First-principles data

1. tetragonal AsB₂P (No. 122): HSE06 calculated band gap 1.88 eV
2. triclinic AlGaLi₂S₃Se (No. 1): DSH calculated band gap 5.13 eV